First-principles data

Within DD-RSH-CAM, PSeF3 [#31] (8 GPa) is found to have a computed smallest direct gap of 6.673 eV.
HgPd4O8 [#166] (keeping the Pd4ZnO8 lattice) was studied in MGGAC, where its density of states within about 0.4 eV of the Fermi level equals 0.663 states/eV per atom.
Within PBEsol+DMFT, Rb2CuBrCl2I [Amm2] (remark: not the ground state) is found to have a computed band gap of 0.00 eV.
Within DFT-r2SCAN, Al2Pd5Y [#139] (5 GPa) is found to have a change in volume of -3.059 %.
Within TASK, ZnHF [Pmn21] is found to have a computed band gap of 3.31 eV.
Within DFT-HSE06, W2NbTaSe6Te2 [#156] (remark: doubtful: it includes the strain energy of another functional's geometry) is found to have an energy of formation of -0.45 eV per atom.
Within DFT-HSE06, HgZnMg2Te4 [#38] is found to have an energy relative to the Pm order of -0.573 meV/atom.
Within LDA+SOC, Al3FeZr2 [#194] (remark: not the ground state) is found to have a density of states within about 0.4 eV of the Fermi level of 0.979 states/eV per atom.
WAs [I41md] (on the lattice of WP) was studied in DFT-PBEsol, where its computed band gap equals 0.00 eV.
IrSi4O10 [P4/ncc] was studied in HSE06+D3 (remark: doubtful: two programs disagree under rVV10), where its largest spin moment on one atom equals 1.936 μB.
Within DFT-r2SCAN, YWAs3 [P21/m] (-0.5% biaxial strain in the (001) plane) is found to have a longest distance from W to its first shell of neighbours of 2.619 Å and a strain normal to the (001) plane of 0.383 %.
BiCaBaF [#129] was studied in SOGGA, where its energy of formation equals -1.96 eV per atom.